First-principles data

We ran r2SCAN meta-GGA on an N vacancy plus H close to the interface between Si3N4 and a polar face of GaN (6.0 Å deep in GaN, interface 2, N-face (000-1) GaN/Si3N4) (remark: one site in one model; the passivant doesn't stay bonded at the defect; not checked against measurements) and found that its energy gain upon attaching an isolated hydrogen atom with the electron chemical potential at the VBM of GaN is 3.14 eV and its energy gain on capture of a neutral H atom from vacuum (Fermi level at the centre of the GaN gap, positive if exothermic) is 1.96 eV. We ran r2SCAN meta-GGA on an O atom (bonded to 1 Ga and 3 Zn; 3.59 Å from the defect) at an O vacancy holding two H (charge +2; as one H on metal and a hydroxyl; the missing O was bonded to 3 In and 1 Zn; nearest metals In at 2.1 Å, In at 2.1 Å, Zn at 2.5 Å, In at 2.6 Å and Zn at 3.2 Å) in amorphous phase of In-Ga-Zn-O with 2:1:3 cation stoichiometry (remark: not checked against measurements; a learned potential made the glass; without the cell's charged background, about 0.2 eV higher per unit of positive charge; with the core hole its sign may differ) and found that its initial-state oxygen 1s core-electron binding energy minus its mean value in the film without defects is 0.59 eV and its change in the atom's initial-state O 1s binding energy on introducing the defect is -0.01 eV. We ran HSE06+rVV10 on r2SCAN+rVV10 geometries on one Sn atom on free-standing pristine monolayer 1T-PtS2 (remark: the same calculation in r2SCAN+rVV10 missed its lab check; may not be converged; at its deepest site the atom has taken the place of one Pt, which it pushed off) and found that its binding energy at the most stable site, relative to the free atom (positive = bound) is 2.30 eV. When the Na_Al defect in AlN (aluminum nitride) (charge +1, spin 3/2, about C3v symmetry, nucleus: N with 3 Al at 1.86 Å and 1 Na at 2.22 Å, 3.49 Å from the atom with the most spin) is calculated with HSE06 hybrid DFT, the ¹⁴N Fermi contact hyperfine constant is 4.39 MHz, the nitrogen-14 anisotropic hyperfine parameter (A∥ − a)/2 is 4.71 MHz, the CQ(¹⁴N) is 1.73 MHz, the η is 0.00, the spin density integrated over the atom's Voronoi cell is 0.296 electrons and the spin-up minus spin-down s occupation in the atom's PAW sphere is 0.009 electrons. We ran r2SCAN+rVV10 on the reaction O-H* + ZrCp(NMe2)3 → O-Zr(NMe2)3* + CpH (first ligand exchange) on α-cristobalite SiO2(101) with 4.9 single silanols per nm² (1.63 nm² cell) and found that its highest occupied level of the slab relative to the vacuum level before the reaction is -8.31 eV, its slab ε_LUMO referenced to the vacuum level (before reaction) is -1.60 eV, its transition-state shift in the cell's outward dipole with respect to the surface before the reaction step is 0.50 e Å and its Hirshfeld charge on the reacting H atom in the transition state is 0.07 e. When the elementary step IrF2* + * → IrF* + F* on Ir(100) is calculated with harmonic transition-state theory on RPBE//rev-vdW-DF2, the log10 k_fwd (s⁻¹) at 200 °C is 10.8, the log10 k_fwd (s⁻¹) at 300 °C is 11.1, the log10 k_fwd (s⁻¹) at 400 °C is 11.3 and the log10 of the reverse rate constant in s⁻¹ at 300 °C, per site at unit coverages is 6.8. When the N_O–Nb_Zr center in m-ZrO2 (charge +1, spin 1/2, on the O site with 3 Zr at a mean 2.09 Å, about C1 symmetry, nucleus: Zr with 6 O at 2.03 to 2.27 Å and 1 N at 2.25 Å, 2.25 Å from the atom with the most spin) is calculated with PBEsol on HSE06 geometries (remark: hardly checked against measurements for such a metal; this charge is never the stable one; the isotropic part lacks core polarization), the axial hyperfine parameter b of ⁹¹Zr (defined by A∥ = a + 2b) is 0.33 MHz. When the oxygen vacancy with added nitrogen near the interface between Si4O5N2 and (001) silicon (0.3 Å into the a-Si4O5N2 from interface 1) is calculated with HISS (remark: one site in one model; shallow levels aren't counted), the q(EF = E_VBM), Si is 1 e and the stable charge state at the Si CBM is -1 e. When the band of the Sn-H stretch of SnH bonded to three Si (one mode per cell) at the reacting site after the step AsH3(g) → AsH2* + H* (at the two atoms of one dimer (bare Si and bare Sn)) on bare silicon (001) surface with a 2×1 reconstruction (2.4 nm² surface cell) is calculated with r2SCAN+rVV10 (remark: the product may have lower forms), the harmonic frequency is 1871 cm⁻¹, the ν_anh (Morse estimate) is 1803 cm⁻¹ and the harmonic wavenumber after deuteration (H → D) is 1328 cm⁻¹. We ran r2SCAN+rVV10//rev-vdW-DF2 on Cl transfer to the surface (SiCl2* → SiCl* + Cl*) on the Si-terminated Mo3Si(110) slab with a preadsorbed O layer of 11.8 atoms nm⁻² (supercell area of 1.35 nm²) (remark: the same calculation in rev-vdW-DF2 missed its lab check on clean surfaces' barriers; the layer has a lower arrangement that the search missed; the saddle has no imaginary mode on a rigid slab; the surface itself rearranges; the layer rearranges into a higher form than its reference, and a lower one may exist) and found that its transition-state destabilisation relative to the clean surface, both energies referenced to the gas (positive = less stable) is 0.45 eV. We ran RPBE//rev-vdW-DF2 on the reaction Mo(CH2CHCH2)Cp(CO)2* → Mo(cyclo[CCHCHCHCH])(CH2CHCH2)(CO)2* + H* on Mo(110) precovered with 9.1 CO per nm² (supercell area of 1.75 nm²) (remark: the barrier may be far too high, as the path may not begin at the reactant's lowest pose) and found that its transition-state destabilisation relative to the clean surface, both energies referenced to the gas (positive = less stable) is 4.95 eV. We ran harmonic transition-state theory on RPBE//rev-vdW-DF2 on the reaction SiH2I2* → SiH2I* + I* on Si-terminated CoSi2(111) precovered with 2.7 Me-amd per nm² (1.49 nm² cell, Me-amd: N,N'-dimethylacetamidinate) (remark: the layer has a lower arrangement that the search missed; the barrier may be too low, as DFT didn't follow the whole path; the reactant is unbound in this method, so this means little) and found that its log10 k_fwd (s⁻¹) at 200 °C is 2.2, its log10 k_fwd (s⁻¹) at 300 °C is 3.9 and its log10 k_fwd (s⁻¹) at 400 °C is 5.2. We ran HSEsol on Zn on Cu's site next to Zn on Cu's site in Cu2O in Pn-3m (in its lowest form at each charge) (remark: the pair may not be bound; not checked against measurements) and found that its lowest eigenvalue of the elastic dipole tensor in charge state +2, with the Fermi level at the VBM (positive for lattice expansion) is 2.8 eV, its middle of the three eigenvalues of the elastic dipole P, charge state q = +2, Fermi level pinned at the VBM, P > 0 for expansion is 2.8 eV and its P_max(q = +2, EF = E_VBM), largest eigenvalue of the elastic dipole tensor (positive = expansion) is 3.8 eV. We ran r2SCAN meta-GGA on interstitial O near the SiO2/Si0.5Ge0.5(001) interface, with the Si0.5Ge0.5 strained to Si (0.1 Å into the Si0.5Ge0.5 from interface 1, bonded to 2 Si at charge 0, bonded to 2 Si at charge -2, Fermi level at the VBM of Si0.5Ge0.5, against O2 molecules) (remark: one site in one model; not checked against measurements) and found that its formation energy for a defect charge of 0 is -4.07 eV. When the homogeneous gas reaction in which ScHCl2 and BH3 swap ligands to yield ScH2Cl and BH2Cl is calculated with collision-limit rate theory on PBE0-D3(BJ)//ωB97X-D3(BJ) (remark: not checked against measurements; no saddle was found, and the real rate may be far lower; the pair may be trapped as a complex), the log10 rate constant (upper bound, cm3 molecule-1 s-1, 100 °C, high-P limit) is -26.4, the log10 rate constant (upper bound, cm3 molecule-1 s-1, 200 °C, high-P limit) is -22.6, the log10 rate constant (upper bound, cm3 molecule-1 s-1, 300 °C, high-P limit) is -20.1 and the log10 rate constant (upper bound, cm3 molecule-1 s-1, 400 °C, high-P limit) is -18.4. When the elementary step Si2H6* → 2 SiH3* on a tetragonal MoSi2(112) slab with Si termination and 19.4 Mo/nm² preadsorbed (supercell area of 1.24 nm²) is calculated with harmonic transition-state theory on rev-vdW-DF2 (remark: this method missed its lab check on clean surfaces' barriers; the surface itself rearranges; the layer rearranges into a lower form than its reference; an adsorbed state may be short-lived; it may split as it lands; the path may rise further; only an estimate, as no saddle converged; further bonds break past the saddle), the log10 k_fwd (s⁻¹) at 200 °C is 9.5, the log10 k_fwd (s⁻¹) at 300 °C is 9.8 and the log10 k_fwd (s⁻¹) at 400 °C is 10.0. When the gas-phase reaction TaBr5 + CH3CH2OH → Ta(CH3CH2O)Br4 + HBr is calculated with transition-state theory with Eckart tunneling on ωB97M-V//ωB97X-D3(BJ) (remark: this method missed its lab check on rates; overstated, as the saddle lies below the reactants), the common logarithm of the limiting high-pressure reaction probability per collision at 100 °C is -3.4, the common logarithm of the limiting high-pressure reaction probability per collision at 200 °C is -3.9, the common logarithm of the limiting high-pressure reaction probability per collision at 300 °C is -4.1 and the common logarithm of the limiting high-pressure reaction probability per collision at 400 °C is -4.3. When the reaction SiH3N(CH3)2* → SiH2N(CH3)2* + H* on Si-terminated PtSi(011) (axes b < a < c) precovered with 3.8 PF3 per nm² (1.58 nm² cell) is calculated with rev-vdW-DF2 (remark: this method missed its lab check on clean surfaces' barriers; the layer rearranges into a lower form than its reference; counts from the reactant's rearranged layer), the transition-state energy relative to the adsorbed reactant is 0.83 eV. When Ti on Si's site in Si2N2O in Cmc21 (net spin 1 μB at charge -1 and 2 μB at charge -2) is calculated with HSE06 hybrid DFT (remark: one charge is never the lowest (negative U)), the ε(-1/-2) − Ev is 6.48 eV and the Ec − ε(-1/-2) is 0.12 eV. When vacancy-mediated migration of hafnium in TiC (titanium carbide) in Fm-3m (substitutional on the Ti site, paired with V_Ti) is calculated with PBEsol on r2SCAN geometries (remark: not checked against measurements; a lower path may be missing; activation energies built on it missed their lab check), the Em (3D) is 6.33 eV and the highest transition-state energy among the impurity hops, referenced to the ground-state impurity–vacancy complex is 6.07 eV. We ran HISS + one-dimensional multiphonon theory with HSE06 coupling on vanadium (V, which isn't a vacancy) on Y's site in cubic Y2O3 in Ia-3 (on the Y site with 6 O neighbours at a mean 2.28 Å, net spin 1 μB at charge +1 and 2 μB at charge 0) (remark: a real capture probably passes through an excited state; the carrier changes its orbital on the way; other routes probably dominate; depends on where the coupling is taken; such values missed their lab check badly, and real capture can be far faster) and found that its electron-capture cross section of the +1 charge state at 300 K, direct multiphonon process is 1.4e-20 cm². When an O atom (neighbours Zn at 1.94 Å (which has 3 O), Zn at 2.10 Å (4 O), In at 2.11 Å (5 O), In at 2.12 Å (5 O); 3.13 Å from the defect) at an O vacancy holding one H (charge +1; as H on metal; the missing O was bonded to 3 In and 1 Zn; nearest metals In at 2.1 Å, In at 2.2 Å, Zn at 2.6 Å, In at 2.7 Å and Zn at 2.9 Å) in amorphous phase of In-Ga-Zn-O with 3:1:1 cation stoichiometry is calculated with HSE06 ΔSCF on r2SCAN geometries (remark: not checked against measurements; a learned potential made the glass; without the cell's charged background, about 0.2 eV higher per unit of positive charge), the O 1s BE shift vs. mean O BE of the defect-free film is 0.51 eV. We ran rev-vdW-DF2 on r2SCAN+rVV10 geometries on the reaction Si-N + CH3OH → Si-OCH3 + H-N of one molecule with one Si-N bond in amorphous SiOCN with 11 at.% H (Si40O40N18C10H14 model) (for one typical Si–N bond of length 1.72 Å, Si bound to 2 O and 2 N, departing N bound to 3 Si, Si–N–Si angles of 122° and 127° to this bond) (remark: barely checked against measurements; the glass is a bond-switching model; other bonds change too; probably about 0.2 eV too low, to judge by coupled cluster on molecules; the attacked bond doesn't fully break) and found that its transition-state energy relative to the gas-phase molecule and pristine glass is 2.40 eV and its activation energy relative to the molecule's lowest-energy state next to the bond is 2.47 eV. We ran r2SCAN+rVV10 on the band of the symmetric Mo-O stretch of O bonded to two Al and Mo (mixed with the skeletal bend at Al bonded to six O; bend of OH bonded to two Al; one mode per cell) at the reacting site before the step O-H* + (O)2MoF4* → (O)3MoF3* + HF (earlier: MoF6 binds at O-H and loses F as HF, then the grafted group loses F as HF to another O-H) on OH-terminated α-Al2O3(0001) with 15.3 bridging OH nm⁻² (1.4 nm² surface cell) and found that its mean length of the bonds involved in the stretch is 1.847 Å, its k∥ (Cartesian, interatomic, along the bond) is 18.0 eV/Å² and its weight of the assigned motion in the band is 31 %. When hydrolysis of the Ga–N bond in the GaN cluster model GaCl2(H2O)-NHGa(OH)2(H2O) by H2O in aqueous solution (pure-water hydrolysis, 3 explicit water molecules added) is calculated with ωB97M-V/SMD//B3LYP-D4 (remark: this method missed its lab check; the metal has fewer neighbors than in many solids, so may react far more easily than its film; the metal may hold too few waters; ωB97M-V's barriers on metals are below measured ones; forms with a further bridge, which can be much lower, were left out), the gas-phase electronic contribution to the activation free energy at 25 °C is -37.9 kJ/mol, the ΔΔG‡_solv (continuum model, 25 °C) is 37.8 kJ/mol, the ZPE contribution to ΔG‡ at 25 °C is 3.0 kJ/mol, the finite-temperature enthalpy correction to the Gibbs free energy barrier (without ZPVE) at 25 °C is -2.0 kJ/mol and the −TΔ‡S (25 °C) is 51.0 kJ/mol. When an O atom (bonded to 2 In, 1 Ga and 1 Zn; 2.59 Å from the defect) at an O vacancy with one H 4.1 Å away (charge +1; as H on metal; the missing O was bonded to 2 Ga and 1 Zn; the metals nearest to the vacant site are Zn at 2.0 Å, Ga at 2.5 Å, Ga at 3.3 Å, In at 3.6 Å and In at 3.7 Å) in low-density a-InGaZnO4 (ρ = 4.75 g/cm³) is calculated with r2SCAN meta-GGA (remark: such values missed their lab check; a learned potential made the glass; includes a lasting rearrangement of the glass), the nuclear quadrupole coupling constant C_Q of ¹⁷O is 4.46 MHz and the quadrupole asymmetry parameter η is 0.36. When an O atom (bonded to 2 In and 2 Ga at 1.89 to 2.42 Å) in amorphous In-Ga-Zn oxide (In:Ga:Zn = 2:3:1) (defect-free, quenched sample 5) is calculated with HSE06 on r2SCAN geometries (remark: such values missed their lab check; a learned potential made the glass), the nuclear quadrupole coupling constant C_Q of ¹⁷O is -3.75 MHz. We ran DD-PBE0 on HSE06 geometries on the Pt_i defect in GaAs (gallium arsenide) (charge +1, spin 1/2, about C1 symmetry, nucleus: As with 4 Ga at 2.45 to 2.46 Å, 3.77 Å from the atom with the most spin) (remark: rough, as it's sensitive to the k-mesh) and found that its eQV_zz/h at the ⁷⁵As nucleus is 8.19 MHz. When the Si_i defect in B3 AlP (defect charge of +2) is calculated with PBEsol (partly with r2SCAN force constants) + T-matrix (remark: not checked against measurements; the defect's scattering is probably a little low; a charged defect's resonance can depend on the cell's size), the minimum resonant phonon-scattering frequency, sharp or broad, from the phase shifts δ(ω) is 1.9 THz. When the reaction H2O(g) + H* → OH* + H2(g) (exchange with a surface group; the molecule's H atom bonds to the surface group's H atom, and the rest of the molecule stays on the surface) at a surface In atom on H-passivated InN(0001) (0.75 ML H coverage, 1.30 nm² surface cell) is calculated with HSE06-D3(BJ)//r2SCAN+rVV10 (remark: not checked against measurements), the reactant adsorption energy (negative if bound) is -1.11 eV, the energy of the separated products relative to the separated reactants is -0.42 eV, the reaction energy ΔE, separated reactants → adsorbed products (before desorption) is -0.53 eV and the desorption energy of the gaseous product is 0.11 eV. We ran HSE06 ΔSCF on r2SCAN+rVV10 geometries on a surface Ga atom (bonded to 3 N, and to Mo of the adsorbate; level with the adsorbate-free surface's top heavy atom) beside intact adsorbed Mo(CO)6 on bare (10-10) face of GaN (1.01 nm⁻² coverage) (remark: its lab check passed, but had no case like this; its calibration, in a metal, may not carry over) and found that its EB(Ga 2p3/2) (adsorbate-free surface E_vac = 0, calibrated to one experimental line) is 1122.57 eV. We ran optB88-vdW on rev-vdW-DF2 geometries on an ordered monolayer of the amine C4H11N (R-NH2 → RNH2*, R = butyl) on (111) face of bare nickel (grafting density 3.85 molecules/nm², 1 per simulation cell) (remark: this kind of calculation missed its lab check; such changes were mostly too negative; noisy by about 0.05 eV) and found that its work function change upon coating is -2.77 eV.